crystal & symmetry & theory & result \\
\hline
Ba$_2$IrAl$_2$ & R$\bar{3}$m, no. 166 & r2SCAN & magnitude of the Al quadrupole coupling constant 15.2 MHz; max. NQR freq. (Al) 4.57 MHz \\
Zr$_2$Ni$_3$ & Fdd2, no. 43 & r2SCAN & per-atom electron population of the occupied Zr(4d) states 3.2; occupied Zr 4d band center relative to the Fermi level -2.45 eV; per-atom electron population of the occupied Ni(3d) states 8.8; occupied Ni 3d band center relative to the Fermi level -2.29 eV \\
Be3Mn4Si3O12S & P-43n & r²SCAN+U & density-of-states mass of conduction electrons 0.47 m_0; conduction band effective density of states N$_c$ at 300 K 8e+18 cm^-3; energy offset of the next same-spin conduction band 0.93 eV; hole effective mass 12 m_0; m*$_{DOS}$,h 13 m_0; effective valence band density of states (300 K) 1.2e+21 cm^-3 \\
Pd$_2$Bi$_2$Te & Cmc2$_1$, no. 36 & r2SCAN & zz component of the Te electric-field-gradient tensor in its principal axis system 18.2 ×10²¹ V/m²; η$_Q$(Te) 0.13 \\
Rb6BrCl5 & C2/m & r²SCAN+rVV10 & per-atom electron population of the occupied Rb(4p) states 6.0; Rb 4p-band center vs. VBM (occupied states) -8.37 eV; per-atom electron population of the occupied Br(4p) states 5.8; Br 4p-band center vs. VBM (occupied states) -0.12 eV; per-atom electron population of the occupied Cl(3p) states 5.8; Cl 3p-band center vs. VBM (occupied states) -0.52 eV \\
Mn$_2$FeTi$_3$(PO$_4$)$_6$ & R3, no. 146 & r²SCAN+U & second-order elastic constant C$_{15}$ -1.7 GPa \\
Ti$_2$NbZn & P4/mmm, no. 123 & r2SCAN & ρλ figure of merit along the worst transport axis 50.2 ×10⁻¹⁶ Ω m² \\
LiBa$_4$W$_2$N$_7$ & P2/c, no. 13 & r2SCAN & energy above the hull (EAH) 0.0 meV/atom; cohesive energy per atom 5.33 eV/atom; density ρ 6.53 g/cm^3; formation energy E$_f$ calculated with spin–orbit coupling (SOC) -1.091 eV/atom \\